Computed values

When rubidium lithium oxide (RbLiO) [Cmce, #64] is calculated with DFT (r2SCAN), the ρ$_{calc}$ is 3.68 g/cm3 and the crystal binding energy relative to isolated atoms is 3.24 eV/atom.
When Ca$_7$Mg$_5$Te$_4$O$_{24}$ [R3, #146] is calculated with DFT (r2SCAN), the algebraically smallest principal piezoelectric strain constant under a polar-axis field is -2.6 pC/N, the largest squared coupling factor of the thickness-shear mode is 4.3 %, the largest thin-film transverse piezoelectric coefficient e31,f is 0.86 C/m2 and the maximum piezoelectric energy-harvesting FOM (e$_{31}$,f)²/(ε_0ε_r) is 3.5 GPa.
When lutetium zinc selenide (Lu$_2$ZnSe$_4$) [Fd$\bar{3}$m, #227] is calculated with r²SCAN+rVV10, the ρ$_{calc}$ is 6.86 g/cm3, the energy above the lowest-energy combination of other phases is 29 meV/atom and the crystal binding energy relative to isolated atoms is 4.80 eV/atom.
We ran DFT (r2SCAN) on strontium tin silicide (Sr$_4$SnSi$_3$) [Pmm2, #25] and found that its formation energy from the elements is -0.6 eV/atom.
When SrMnInH6 [F-43m] is calculated with DFT (r2SCAN), the formation energy from the elements is -0.1 eV/atom.
We ran DFT-LDA on magnesium thiocyanate [C2/m, #12] and found that its magnetic moment is 0.0 μ_B/atom.
We ran DFT (r2SCAN) on tantalum niobium carbide (TaNbC) [P3m1, #156] and found that its calculated band gap is 0.0 eV.
When intermetallic Mg$_2$PdIn$_2$ [P4/mmm, #123] is calculated with r²SCAN+rVV10, the magnetic moment is 0.0 μ_B/atom.
When magnesium indium telluride (Mg$_2$In$_2$Te$_5$) [P$\bar{3}$m1, #164] is calculated with rev-vdW-DF2, the V/N is 33 Å³/atom.
In the lab, Cs2Pd3Se4 (monoclinic, Cs2Pd3S4 type, C2/m) shows a static permittivity of 8 (approximate value). We ran r²SCAN+rVV10 on Cs2Pd3Se4 [Fmmm] and found that its static dielectric constant ε$_0$ is 9.
We ran DFT (r2SCAN) on palladium thallium selenide (Pd$_5$TlSe) [P4/mmm, #123] and found that its ρ(300 K) is 30 μΩ·cm.
When Na$_{24}$BeTe$_7$F$_{12}$ [P3m1, #156] is calculated with DFT (r2SCAN), the V/N is 19 Å³/atom.